## beta-gallium oxide, complex of a zirconium substitutional on gallium and a tin substitutional on gallium (Zr_Ga–Sn_Ga)
HSE06 hybrid DFT results
net spin moment (charge +2): 0 μB

## sinoite (disilicon dinitride oxide), complex of a vacancy on the oxygen sublattice and an aluminum substitutional on silicon (V_O–Al_Si)
HSE06 hybrid DFT results
net spin moment (charge +1): 0 μB
net spin moment (charge -1): 0 μB

## GaAs (gallium arsenide), complex of an oxygen substitutional on arsenic and antisite gallium on the arsenic sublattice (O_As–Ga_As)
HSE06 hybrid DFT results
remark: another spin is within 0.1 eV
net spin moment (charge +1): 0 μB

## zinc-blende GaP [F-43m], Ga vacancy
HSE06 hybrid DFT results
remark: v_Ga can rearrange into a lower defect; another spin is within 0.1 eV
net spin moment (charge 0): 3 μB

## monoclinic ZrO2 [P21/c], Ge on Zr's site next to Nb on Zr's site
HSE06 hybrid DFT results
net spin moment (charge +2): 1 μB
net spin moment (charge +1): 0 μB
net spin moment (charge -1): 0 μB
net spin moment (charge -2): 1 μB
net spin moment (charge -3): 2 μB

## 4H-silicon carbide [P63mc], complex of a fluorine interstitial and antisite carbon on the silicon sublattice (F_i–C_Si)
HSE06 hybrid DFT results
remark: C_Si–F_i can rearrange into a lower defect
net spin moment (charge -1): 0 μB

## monoclinic hafnium oxide, complex of an indium substitutional on hafnium and a carbon substitutional on oxygen (In_Hf–C_O)
HSE06 hybrid DFT results
remark: the host may rearrange around C_O–In_Hf(+2)
net spin moment (charge +2): 1 μB

## Si (silicon), complex of a copper interstitial and carbon on a lattice site (Cu_i–C_Si)
HSE06 hybrid DFT results
net spin moment (charge +1): 0 μB

## monoclinic HfZrO4 (HZO) [Pc], complex of a scandium substitutional on hafnium and a magnesium substitutional on hafnium (Sc_Hf–Mg_Hf), ordered alloy
HSE06 hybrid DFT results
remark: the host may rearrange around Mg_Hf–Sc_Hf(0)
net spin moment (charge 0): 1 μB

## α-alumina, complex of a magnesium substitutional on aluminum and a carbon substitutional on oxygen (Mg_Al–C_O)
HSE06 hybrid DFT results
net spin moment (charge 0): 1 μB

## GaN (gallium nitride), complex of an oxygen substitutional on nitrogen and a carbon substitutional on gallium (O_N–C_Ga)
HSE06 hybrid DFT results
net spin moment (charge +2): 0 μB
net spin moment (charge +1): 1 μB

## 2H-molybdenum disulfide [P63/mmc], complex of a vacancy on the molybdenum sublattice and a rhenium substitutional on molybdenum (V_Mo–Re_Mo)
HSE06 hybrid DFT results
net spin moment (charge 0): 1 μB
net spin moment (charge -1): 0 μB
net spin moment (charge -2): 1 μB

## wurtzite BeO [P63mc], F on O's site next to F on O's site
HSE06 hybrid DFT results
remark: F_O–F_O(-4) may not be converged; the host may rearrange around F_O–F_O(-4)
net spin moment (charge -4): 0 μB

## β-Si3N4 [P63/m], C on Si's site next to Ge on Si's site
HSE06 hybrid DFT results
remark: the host may rearrange around C_Si–Ge_Si(-4); some electrons of C_Si–Ge_Si(-4) may be the host's own; C_Si–Ge_Si(-4) may not be converged
net spin moment (charge -4): 0 μB

## anatase TiO2 [I41/amd], Mg on Ti's site next to interstitial H
HSE06 hybrid DFT results
remark: the host may rearrange around Mg_Ti–H_i(+2)
net spin moment (charge +2): 1 μB

## zinc-blende SiGe, complex of a hydrogen interstitial and a carbon substitutional on silicon (H_i–C_Si), ordered alloy
HSE06 hybrid DFT results
remark: C_Si–H_i can rearrange into a lower defect
net spin moment (charge 0): 1 μB